Calculated properties

Mo [Im-3m], tellurium on the molybdenum sublattice at the γ<sub>us</sub> configuration for (112) slip by 1/2[11-1]; DFT-r2SCAN; tellurium Bader net charge at the nearest site to the fault plane -0.66 e; nearest-neighbour distance of Te at the site closest to the fault plane 2.761 Å; QTAIM charge of Te at a site remote from the fault -0.69 e; shortest interatomic distance to Te at a site far from the fault 2.786 Å; relaxation volume far from the fault 3.8 Å³
SiO<sub>2</sub>/4H-SiC structure (polar faces) after nitridation, O atom (bonded to 2 Si at 1.63 to 1.64 Å with an angle of 155°; 2.6 Å from the defect's centre; 5.4 Å into the amorphous SiO2 from the interface at the Si face (0001) of 4H-SiC) at an O vacancy (charge 0; 4.6 Å into the amorphous SiO2 from the interface at the Si face (0001) of 4H-SiC) in a stack; r²SCAN ΔSCF on HSE06 geometries (remark: atoms' shifts narrowly missed their lab check; one small model of the interface); O 1s binding energy shift with respect to the same atom without the defect -0.29 eV
Al1 Ir1 [Pm-3m], (111) surface plane, outer planes as cut: Ir/Al/Ir/Al at depths of 0.0/0.9/1.7/2.6 Å; RPBE//rev-vdW-DF2 (remark: not checked against measurements); vacuum work function 4.7 eV
tetragonal ZrO<sub>2</sub>, C<sub>Zr</sub> center; DFT-r2SCAN; Bader charge of the C atom in charge state +4 2.36 e; Bader charge of the C atom in charge state +2 2.35 e; Bader charge of the C atom in charge state 0 2.33 e; Bader charge of the C atom in charge state -4 0.16 e
gas-phase reaction IrCp(CO)(PEt3) → IrCp(CO) + PEt3; PBE0-D3(BJ); r(Ir-P), leaving ligand, reactant geometry 2.226 Å; Σ(Wiberg-Mayer bond orders) to the leaving ligand 0.75; k<sub>rel</sub> (relaxed force constant) of the bond undergoing dissociation 269 N/m; Bader charge of the leaving ligand in the reactant 0.37 e; vertical bond dissociation energy, electronic energy only 345 kJ/mol
H2O adsorbed on bare Si0.5Ge0.5(100), with buckled dimers (p(2×2)), coverage 0.82 per nm², intact; rev-vdW-DF2//r²SCAN+rVV10 (remark: the same calculation in r2SCAN+rVV10 missed its lab check; one random arrangement of the alloy); adsorbate binding energy E<sub>b</sub> (more negative = stronger binding) -0.69 eV
gas-phase ion-pair formation e⁻ + Au(PMe3) → Au⁻ + PMe3⁺ + e⁻; ωB97M-V//ωB97X-D3(BJ) (remark: not checked against measurements); thermodynamic threshold (T = 0 K) 7.15 eV
water-induced Si–C bond rupture in a low-κ organosilicate modeled as a Si(CH<sub>3</sub>)<sub>2</sub>(OH)-CH<sub>3</sub> cluster in aqueous solution, 3 further explicit waters, in pure water, dissociative path; r²SCAN-D4/SMD//B3LYP-D4 (remark: this method missed its lab check; the change with temperature is unreliable); log10(k<sub>Eyring</sub>/s⁻¹) per bond at 80 °C in pure water -14.9; log10(k<sub>Eyring</sub>/s⁻¹) per bond at 160 °C in pure water -11.4